PBE+rVV10L gives C15 Laves phase BaPd₂ in Fd3̄m (remark: doubtful) a D(E) averaged from about 0.2 eV below to about 0.2 eV above EF of 0.224 states/eV per atom.

PW91 gives Hg₂AsCl in R3m a D(E) averaged from about 0.2 eV below to about 0.2 eV above EF of 0.165 states/eV per atom.

DFT-LDA gives Ba2FeNbO6 in P4/mmm (+3% biaxial strain in the (001) plane) (remark: not the ground state) a D(E) averaged from about 0.2 eV below to about 0.2 eV above EF of 0.310 states/eV per atom, a spin polarization near the Fermi level of -34.62 % and a largest single-site spin moment (m_max) of 3.136 Bohr magnetons.

DFT (PBEsol) gives YRe₂SiC in Cmcm (+0.5% uniaxial strain along [001]) a D(E) averaged from about 0.2 eV below to about 0.2 eV above EF of 0.450 states/eV per atom, a strain energy Es of 0.272 meV per atom and an applied uniaxial stress (σ > 0 for tension) of 1.196 GPa.

DFT-LDA gives B2 RhAl a D(E) averaged from about 0.2 eV below to about 0.2 eV above EF of 0.273 states/eV per atom, a mean carrier speed at the Fermi energy of 5.664 10⁵ m/s, an intraband plasma frequency ωp (isotropic average) of 4.951 eV and an orientation-averaged ρλ product of 16.81 10⁻¹⁶ Ω m².

WC gives MnFePd₃Ni₃ in Pmmm a D(E) averaged from about 0.2 eV below to about 0.2 eV above EF of 0.664 states/eV per atom, a spin polarization near the Fermi level of -42.42 % and a largest single-site spin moment (m_max) of 3.828 Bohr magnetons.

DFT (PBEsol) predicts that Ti3Se4Te2 in P-3m1 has a D(E) averaged from about 0.2 eV below to about 0.2 eV above EF of 0.410 states/eV per atom.

AM05 predicts that Li₄Tl₂CSe in R3̄m has a D(E) averaged from about 0.2 eV below to about 0.2 eV above EF of 0.259 states/eV per atom.

DFT-LDA gives AgAl₃ in P4/mmm (-1% biaxial strain in the (001) plane) a D(E) averaged from about 0.2 eV below to about 0.2 eV above EF of 0.356 states/eV per atom.

DFT (PBEsol) gives TiVW₂ in P2/m a D(E) averaged from about 0.2 eV below to about 0.2 eV above EF of 1.235 states/eV per atom.

DFT (PBEsol) predicts that Cu₂NI in P4̄m2 has a D(E) averaged from about 0.2 eV below to about 0.2 eV above EF of 0.704 states/eV per atom and a mean carrier speed at the Fermi energy of 3.122 10⁵ m/s.

DFT-LDA gives Sn2GePb5 in Pmm2 (+2% biaxial strain in the (001) plane) a D(E) averaged from about 0.2 eV below to about 0.2 eV above EF of 0.225 states/eV per atom.